compound  symmetry  system  theory  remark  result  expt.
BaSrScTaO6  P4/nmm  -  MACE-MPA-0 (machine-learned potential)  -  mean atomic volume 14 Å³/atom  -
CaPbTe2  P4/mmm  +2.4% biaxial strain in the (001) plane  TPSS  -  CBM effective mass 0.15 m0  -
ScAlO3  R-3c  -  r²SCAN  -  CBM effective mass 2.24 m0  -
PbRuO4  P-421m  -  GGA-PBEsol  doubtful: the average over energy may be far from the value at the Fermi level itself, and can even change the other way  density of states within about 0.4 eV of the Fermi energy 0.423 states/eV per atom  -
CuAu-ordered Ga2PAs  -  -  HSE  -  theoretical minimum direct band gap 2.014 eV  GaP0.5As0.5 (alloy, F-43m): smallest direct gap 2.04 eV (polycrystal, 1e+17 carriers per cm³, 300 K, electroreflectance)
PHF2  P212121  -2% equibiaxial strain in (001)  rev-vdW-DF2  doubtful  hole eff. mass (directional harmonic avg.) 1.393 m0  -
Gd2Sn2O7  Fd-3m  -3% equibiaxial strain in (001)  rigid-ion Morse (force field)  -  mean atomic volume 13 Å³/atom  -
BiSc2GaN4  C2/m  -  GGA-PBEsol  -  mean atomic volume 12 Å³/atom  -
NbMoN2  P63/mmc  -  DFT-LDA  without LO-TO splitting  top zone-centre optical mode 619 cm-1  -
SnHgS2  R-3m  -  DFT-LDA  -  E_form -0.4 eV per atom  -
LaLuAl2O6  I-42m  -  r²SCAN  -  unit cell dimension a 5.257 Å; lattice parameter c 7.528 Å; density 7.405 g/cm^3; average nearest-neighbor distance ⟨dNN⟩ 1.991 Å  -
Ta4NbCr3C4  Pm  -  r²SCAN  -  density of states within about 0.4 eV of the Fermi energy 0.534 states/eV per atom  -
PbCoSO  Cmcm  -  RPBE  doubtful: it includes the strain energy of another functional's geometry  E_form -0.4 eV per atom  -
Pb2ZrTiO6  Pmm2  -  HSE  -  theoretical bandgap 3.7 eV  -
BaSb2  P6/mmm  -  PBE+D3  -  E_form -0.7 eV per atom  -
Mn6Ni8Au8Si7  Fm-3m  -  GGA-PBE  -  E_form -0.1 eV per atom  -